Computed values

Formula  Symmetry  Theory  Result
strontium palladium germanide Sr$_2$PdGe  Amm2  r²SCAN  Pd-site V$_{zz}$ -15.3 ×10²¹ V/m²; Pd quadrupolar asymmetry parameter η$_Q$ 0.04; unsigned quadrupole coupling constant (QCC) of Pd 245 MHz; max. NQR freq. (Pd) 73.4 MHz; Ge-site V$_{zz}$ 3.74 ×10²¹ V/m²; Ge quadrupolar asymmetry parameter η$_Q$ 0.40
strontium iron germanide SrFeGe  P4/nmm  r²SCAN  average Bader charge of Sr 1.29 e; average Bader charge of Fe 0.17 e; average Bader charge of Ge -1.46 e
francium zinc manganese fluoride FrZnMnF$_6$  Imma  r²SCAN+U  E_above_hull 0.0 meV per atom; mass density 5.31 g/cc; formation energy per atom including spin-orbit coupling -2.837 eV/atom
SrPb$_2$Br$_6$·5H$_2$O  C2/c  r²SCAN  calculated minimum direct band gap with spin-orbit coupling 3.31 eV